Computed values

| Compound | Space group | Functional | Result |
|---|---|---|---|
| monoclinic ZnIr | #12 | r²SCAN | electrons per atom (filled shells, Ir 5d) 8.3; band centre from the Fermi level (filled shells, Ir 5d) -2.96 eV; electrons per atom (filled shells, Zn 3d) 10; band centre from the Fermi level (filled shells, Zn 3d) -7.33 eV |
| hexagonal AlMgLa | #189 | r²SCAN | electrons per atom (filled shells, La 5d) 2.3; band centre from the Fermi level (filled shells, La 5d) -1.61 eV; electrons per atom (filled shells, La 4f) 0.1; band centre from the Fermi level (filled shells, La 4f) -1.02 eV; electrons per atom (filled shells, Al 3p) 2.8; band centre from the Fermi level (filled shells, Al 3p) -1.46 eV |